Crystal  Symmetry  Theory  Density [g/cm³]  Energy above competing phases [meV/atom]  Cohesive energy [eV/atom]  States at Fermi level [per eV per atom]
PbAu<sub>2</sub>Ca<sub>2</sub>  No. 127  r2SCAN meta-GGA  9.09  -28  3.53  0.37